Simulation summary

Crystal; Space group; Case; Method; Average nearest-neighbor distance [angstrom]; Shortest C–X distance (X in the first shell) [angstrom]; Longest C bond length in the first coordination shell [angstrom]
C3 Ta2 V1; I4/mmm, tetragonal; +1.5% biaxial strain in the (001) plane, other dimensions held; r2SCAN; 2.147; 2.115; 2.319